Calculated properties

Formula; Symmetry; Case; Functional; Computed band gap [eV]; experiment
YRu4Pb6; I-42m; -; AM05; 0.00; -
Y5Ga4; C2/m; lattice fixed to that of La5Ga4; HSE06; 0.00; -
MgAlInGeO6; R3; on the lattice of MgAlInSnO6; r²SCAN+rVV10; 3.14; -
MgZrF6; P4/mmm; biaxially strained by +2.4% in the (001) plane; r²SCAN+SOC; 0.26; -
L12 ScPd3; Pm-3m; -; LDA; 0.00; -
SnY4S7; P-3m1; lattice fixed to that of SnBi4S7; HSE06; 2.10; -
CoPtAl2; P1; -; HISS; 0.00; -
SrN6; P2_1/m; uniaxial strain ∥ [100]: +0.5%; revM11; 10.34; -
monoclinic Cu2SnS3; -; -; HSE06; 0.56; -
KNa2AsO4; I-42m; -; rMS-RPBEl; 3.99; -
ZrPtSe3Te; Cm; at 1 GPa; r²SCAN+D3(BJ); 0.00; -
Hg3ZnTe4; Pc; -; HSE06; 0.37; -
ordered GeS0.6Te0.4; Immm; -; HISS; 0.32; -
TiAg2Al5; I4/mmm; lattice fixed to that of TiCo2Al5; r2SCAN; 0.00; -
Zr3Rh; Pm-3n; -; HSEsol; 0.00; Zr3Rh (phase not stated): band gap 0 eV (a metal, no gap)
ordered AlTe0.5Se0.5; P6_3mc; -; GW (G₀W₀@HSE06); 2.23; -
ZnIn2SnP4; Fmm2; -; HSE06; 1.55; -
CsMgIrCl6; P312; -; HSE06; 3.90; -
ordered Sn1.5Si1.5C4; R3m; at 6 gigapascals; HSE06; 0.00; -
TaPt6Pb; Amm2; +0.5% biaxial strain in the (100) plane; HSE06; 0.00; -
AlB2; P6/mmm; +1% uniaxial strain along [1-100]; HSE06; 0.00; -
IrRu7; Fm-3m; -; WC; 0.00; -
Pd2Zn3; P-3m1; -; BEEF-vdW; 0.00; -
TiTa2NiSi4; Pmm2; -; HSE06; 0.00; -